Simulation summary

DFT (LDA) run on BiCu2GeHf2SbSi in I212121 (remark: doubtful: it includes the strain energy of another functional's geometry) finished: E_mix (ref. Hf2Cu2GeSiSb2 and Hf2Cu2GeSiBi2, both P-4m2) = 3.941 meV per atom
DFT (LDA) run on Bi3Cu4Ge2Hf4SbSi2 in Fmm2 (remark: doubtful: it includes the strain energy of another functional's geometry) finished: E_mix (ref. Hf2Cu2GeSiSb2 and Hf2Cu2GeSiBi2, both P-4m2) = 1.931 meV per atom